Computed values

compound & system & functional & ε_HOMO of the starting slab relative to the vacuum level [eV] & slab ε_LUMO referenced to the vacuum level (before reaction) [eV] & out-of-plane dipole moment change per cell from the starting surface to the transition state (outward positive) [e Å] \\
\hline
hydroxylated α-cristobalite SiO2(101) (single silanols, 4.9 OH/nm²) & reaction O-WF5* + Me2NNH2 → O-WF4(NHNMe2)* + HF (co-reactant's ligand exchange; following O-H* + WF6 → O-WF5* + HF; the grafted W is bonded to one O of the surface), 1.63 nm² cell & r²SCAN+rVV10 & -8.51 & -5.16 & 0.15 \\